{"compound": "Al6Cu2AgNi", "space_group": "P3m1", "system": "point defect Au_Ni, on 1 of 4 sublattice sites", "method": "LDA", "remark": "doubtful: it includes the strain energy of another functional's geometry", "substitution energy [eV]": 1.10}
{"compound": "Zn2AgMg", "space_group": "I-4m2", "method": "PBEsol", "density of states within about 0.4 eV of the Fermi level [states/eV per atom]": 0.269}